DFT results

Q: What does SevenNet-0 (machine-learned potential) give for Ta₂Ti₃Ir (R3̄m)?
A: The shear modulus (Hill average) is 31.47 GPa, the Young's modulus (Hill average) is 88.65 GPa, the elastic constant C11 is 174.9 GPa, the elastic constant C12 is 126.6 GPa, the elastic constant C13 is 166.6 GPa and the elastic constant C33 is 305.6 GPa.